First-principles data

At the hybrid DFT (HSE06) level, a freestanding sheet of monoclinic AsGaSe<sub>2</sub>Te (#8) (1 layer) shows a computed band gap of 0.19 eV. At the DFT (r2SCAN) level, orthorhombic Co<sub>2</sub>Pt<sub>3</sub>CuAl<sub>6</sub> (#25) shows a computed band gap of 0.00 eV. According to DFT (r2SCAN), tetragonal Li<sub>2</sub>AlInTe<sub>4</sub> (#82) has a computed band gap of 2.18 eV. At the LAK level, rock-salt ScN (Fm-3m) shows a computed band gap of 0.59 eV. As measured, ScN (Fm-3m) has a band gap of 0.9 eV. At the DFT (LDA) level, the (11-20) surface of Hg2STe (R3m) (6.6 Å film) shows a computed band gap of 0.81 eV. At the GW (G0W0 from PBE) level, triclinic In<sub>2</sub>Ga<sub>2</sub>ScAlN<sub>6</sub> (#1) shows a computed band gap of 2.99 eV. At the DFT (LDA) level, the (001) surface of α-MoSi2 (I4/mmm) (11.8 Å film) shows a computed band gap of 0.00 eV. At the DFT-PBEsol level, trigonal Cu<sub>2</sub>InAlO<sub>4</sub>(11-20) surface (#164) (4.6 Å film) shows a computed band gap of 0.39 eV. According to HSE06@PBE, corundum-type Ga<sub>2</sub>O<sub>3</sub>(0001) surface (4.5 Å film) has a computed band gap of 3.89 eV. In the lab, bulk Ga2O3 (α, corundum, R-3c) shows a band gap of 5.1 eV. According to DFT-PBE, trigonal WMoSeTe<sub>3</sub> (#156) has a computed band gap of 0.67 eV. According to hybrid DFT (HSE06), a sheet of ScHO2 (Cmc21) (1 layer) has a computed band gap of 5.27 eV. According to HSE06@PBE, HfZrO4 (P21) has a computed band gap of 5.65 eV. At the DFT (r2SCAN) level, the (11-20) surface of NaLiCl2 (R-3m) (9.4 Å film) shows a computed band gap of 5.45 eV. According to PBE+D3, cubic SnGe (#216) has a computed band gap of 0.00 eV. At the DFT-PBEsol level, AlGaN2 (Pmc21) shows a computed band gap of 2.98 eV. According to HSE06@PBE, orthorhombic Li<sub>3</sub>AsO<sub>4</sub> (#31) has a computed band gap of 6.05 eV.